At the DD-PBE0 on HSE06 geometries level, a chromium–tin defect pair (Cr_{i}–Sn_{Si}) in Si (charge +1, spin 5/2, about C2v symmetry, nucleus: Si with 4 Si at 2.35 to 2.42 Å and 1 Cr at 2.74 Å, 2.74 Å from the atom with the most spin) (remark: the isotropic part lacks core polarization) shows an isotropic ²⁹Si hyperfine coupling a of 2.58 MHz and an axial ²⁹Si hyperfine coupling b (A∥ = a + 2b) of -1.56 MHz. According to HSE, a carbon–carbon defect pair (C_{i}–C_{Si}) in 4H-SiC (4H polytype, charge +1, spin 1/2, on the quasi-cubic site of Si, about Cs symmetry, nucleus: Si with 4 C at 1.86 to 1.89 Å, 2.6 Å from the atom with the most spin, mean of 2 alike) (remark: the isotropic part lacks core polarization) has an isotropic ²⁹Si hyperfine coupling a of -53.1 MHz and an axial ²⁹Si hyperfine coupling b (A∥ = a + 2b) of -2.92 MHz.